amorphous ternary oxide containing indium and zinc in a mole ratio of 1 to 2, Zn atom (bonded to 5 O at 1.99 to 2.15 Å), pristine, quenched model 5 by LAK on r2SCAN geometries (remark: such values missed their lab check; a learned potential made the glass) -> nuclear quadrupole coupling constant C_Q of ⁶⁷Zn -6.4 MHz
amorphous ternary oxide containing indium and zinc in a mole ratio of 1 to 3, Zn atom (bonded to 4 O; 3.79 Å from the defect) (the lower in coupling of 2 such) at an O vacancy with one H 3.4 Å away (charge -1; as H on metal; the missing O was bonded to 4 Zn; the metals nearest to the vacant site are In at 1.8 Å, Zn at 1.9 Å, Zn at 1.9 Å, Zn at 2.7 Å and Zn at 3.1 Å) by r²SCAN (remark: such values missed their lab check; a learned potential made the glass; it may ionize in a larger cell; metals trap two of the electrons, and in HSE06 such forms are almost never as stable as charge +1; the sign means little, as η is near 1) -> nuclear quadrupole coupling constant C_Q of ⁶⁷Zn -22.4 MHz, asymmetry η_Q of the quadrupole coupling tensor 0.90
amorphous indium gallium zinc oxide with an atomic ratio of In:Ga:Zn = 1:3:2, Zn atom (bonded to 5 O; to 4 O without the defect; 3.69 Å from the defect) at an O vacancy (charge 0; the missing O was bonded to 1 In, 2 Ga and 1 Zn; nearest metals In at 1.6 Å, Ga at 2.0 Å, Zn at 2.1 Å, Ga at 2.2 Å and Zn at 3.6 Å) by HSE06 on r2SCAN geometries (remark: such values missed their lab check; a learned potential made the glass) -> nuclear quadrupole coupling constant C_Q of ⁶⁷Zn -14.7 MHz
amorphous ternary oxide containing gallium and zinc in a mole ratio of 1 to 1, Zn atom (bonded to 4 O; 3.28 Å from the defect) at an O vacancy with one H 3.9 Å away (charge -1; as H on metal; the missing O was bonded to 3 Ga; the metals nearest to the vacant site are Ga at 1.3 Å, Ga at 1.5 Å, Zn at 1.8 Å, Zn at 3.2 Å and Zn at 3.3 Å) by HSE06 on r2SCAN geometries (remark: such values missed their lab check; a learned potential made the glass; metals trap two of the electrons) -> nuclear quadrupole coupling constant C_Q of ⁶⁷Zn 25.0 MHz